InGaZnO4 in a low-density amorphous state at 5.53 g/cm³, Zn atom (bonded to 5 O; 3.47 Å from the defect) at interstitial H (charge -1; as H on metal; nearest metals Zn at 1.6 Å, Zn at 1.7 Å, In at 2.3 Å, Ga at 3.3 Å and Zn at 3.5 Å) by r2SCAN meta-GGA (remark: such values missed their lab check; a learned potential made the glass; usually not the lowest form at this charge) -> quadrupole coupling C_Q of ⁶⁷Zn -27.4 MHz, field-gradient asymmetry η 0.37